Computed values

vacuum-separated ZrO2 (110) slab containing 6 cation planes and constructed from the tetragonal structure (space group P42/nmc), HCl adsorbed on both surfaces at 2 per 26 Å² each, indexed to lattice parameters 3.6, 3.6 and 5.2 Å by r2SCAN+rVV10 (remark: not checked against measurements; the bare film is only metastable; it may have no barrier to the lower form; only metastable) -> energy change from the bare film (per HCl taken up, negative if favorable) -1.774 eV
freestanding (011)-oriented Hf0.5Zr0.5O2 thin film 8 cation layers thick, cut from the ferroelectric orthorhombic Pca2_1 phase, polar axis c, Hf and Zr in alternating planes, -1.5% biaxial strain, 1 × (OH⁻ on the positive face and H⁺ on the negative face) per 36 Å² cell by one-shot HSE06 on r2SCAN+rVV10 orbitals and geometries (remark: not checked against measurements; the bare film is only metastable) -> energy change from the bare film (per pair of charges put on the faces, taking up H2O, negative if favorable) -2.893 eV